Calculations on a vacancy of B in h-BN (P63/mmc) (at the measured lattice, charge -1, spin 1, about D3h symmetry, nucleus: B with 3 N at 1.44 to 1.45 Å, 3.3 Å from the atom with the most spin, mean of 6 alike) with HSE06 hybrid DFT (remark: in a test radical the isotropic part was over 25% off the all-electron value) yield a ¹¹B Fermi contact term A_iso of 0.02 MHz and a b(¹¹B) (A∥ = a + 2b) of 0.36 MHz.